## HgMo2Se4 [P-3m1]
DFT (r2SCAN) results
net magnetic moment: 0.00 μB/atom

## Pt4Zn3Ge4 [R-3m]
DFT (r2SCAN) results
volume: 17.0 Å³/atom

## Pt3Hg2Bi2 [R-3m]
r2SCAN+rVV10 results
formation energy: -0.13 eV/atom

## CsLuO2 [P63/mmc]
DFT (r2SCAN) results
volume: 17.7 Å³/atom

## Ag3HgRu4O12 [C2/m], compare: mixture
BEEF-vdW against the same mixture relaxed again results
energy in BEEF-vdW above the mixture of its competing phases: 12 meV per atom

## BeIn2O4 [Pnma]
DFT (r2SCAN) results
energy above competing phases: 34 meV/atom

## WGe [P213]
DFT (r2SCAN) results
density: 13.87 g/cm³
energy above competing phases: 166 meV/atom
cohesive energy: 5.76 eV/atom
states at Fermi level: 0.56 per eV per atom

## Zn7Be24GeTe32 [R3m]
r2SCANh results
theoretical band gap: 2.30 eV

## SO3 [P212121], ion: H, by: interstitial, directions: 3
r2SCAN (on a learned potential's structures, which DFT didn't relax again where its forces were small, with any size correction from that potential's own relaxations) results
migration barrier for interstitial H in all three directions: 0.19 eV

## Mn2HfAl [Fm-3m]
DFT (r2SCAN) results
density: 8.44 g/cm³
energy above competing phases: 105 meV/atom
cohesive energy: 4.32 eV/atom
states at Fermi level: 0.80 per eV per atom

## SrNb6O16 [Amm2]
a search for surface states (r2SCAN) results
remark: a learned potential puts a cut that couldn't be used 0.30 J/m² lower; the crystal distorts in a learned potential
theoretical reach of empty surface states into the gap: 0.45 eV
theoretical reach of filled surface states into the gap: 0.18 eV
theoretical part of the gap that surface states fill: 0.63 eV

## GaAsO4 [I41md]
DFT (r2SCAN) results
formation energy: -1.60 eV/atom
measured: GaAsO4 (P3121): formation enthalpy = -240.6 kcal/mol (298 K)

## K2HF [R-3m]
DFT (r2SCAN) results
net magnetic moment: 0.00 μB/atom

## CoVTe2 [P-3m1]
DFT (r2SCAN) results
net magnetic moment: 1.01 μB/atom

## BaV2O6 [C222]
hybrid DFT (HSE06) results
net magnetic moment: 0.00 μB/atom

## BaW6N9 [P-62m]
DFT (r2SCAN) results
density: 10.96 g/cm³
energy above competing phases: -14 meV/atom
cohesive energy: 6.47 eV/atom
states at Fermi level: 0.15 per eV per atom

## monoclinic NiP2, helium at an interstitial site (He_i)
DFT (r2SCAN) results
binding energy of one added He atom: -1.68 eV
volume that one added He atom takes up: 9.1 Å³
change of the cell's net moment with one He atom added: 0.00 μB

## RaSn2O5 [P-1]
hybrid DFT (HSE06) results
formation energy: -1.97 eV/atom

## Li3Co2Fe3O8 [Im-3m]
r2SCAN+U results
formation energy: -1.73 eV/atom

## CuNbO3 [C2/m]
DFT (r2SCAN) results
formation energy: -2.13 eV/atom

## Mg3Mn2(CN2)5 [C2/m]
r2SCAN+rVV10 results
density-of-states mass of the electrons: 2.03 mₑ
density-of-states mass of the holes: 3.07 mₑ
electrons' least distance to the next band, among the states near their edge: 0.07 eV
electron mass in the lightest direction: 1.07 mₑ
electron mass in the heaviest direction: 17.09 mₑ
distance from the electrons' edge to the other spin's: 0.00 eV

## SnGe7Si2 [P21]
DFT (r2SCAN) results
volume: 23.2 Å³/atom

## Li2WO4 [I41/amd]
DFT (r2SCAN) results
theoretical band gap: 4.55 eV
measured: Li2WO4 (R-3): optical gap = 3.5 eV (indirect-transition Tauc fit, Kubelka-Munk Tauc plot)

## MoAs(11-21) [P-6m2]
DFT (r2SCAN) results
surface energy: 1.68 J/m2